Computed values

Task: estimate the r2SCAN result for Sr2Pd3Tl5 (Cmc21).
Answer: formation energy -0.43 eV/atom

Task: estimate the r2SCAN result for Sr3(BO3)2 (R-3c).
Answer: formation energy -3.10 eV/atom

Task: estimate the r2SCAN result for BaLa2ZnO5 (I4/mcm).
Answer: formation energy -3.07 eV/atom

Q: What does r2SCAN give for Ba2La3Ti3NbO15 (P3c1)?
A: The formation energy is -3.50 eV/atom.

In experiments on ZnGeP2 (I-42d), the formation enthalpy is -96.7 kJ/mol.
Task: estimate the HSE06 result for chalcopyrite ZnGeP2 (I-42d).
Answer: formation energy -0.28 eV/atom

Task: estimate the r2SCAN result for Au2ZnAl2 (Pmmn).
Answer: formation energy -0.36 eV/atom

Task: estimate the PBEsol result for KCo4Sb12 (Im-3).
Answer: formation energy -0.25 eV/atom

Task: estimate the r²SCAN+rVV10 result for Na2CdSnS4 (I-4).
Answer: formation energy -0.94 eV/atom